Simulation summary

a-InGaZnO4 at a low density of 5.53 g/cm³, metal atom (of those within 4 Å) whose 1s level changes most at interstitial H (charge +1) by LAK ΔSCF on r²SCAN geometries (remark: not checked against measurements; a learned potential made the glass; some sites include a lasting rearrangement of the glass) → 1σ width of the Ga 2p core-level shift (CLS) distribution for the 10 sites where that species is Ga 0.29 eV, 1σ width of the In 3d core-level shift (CLS) distribution for the 11 sites where that species is In 0.32 eV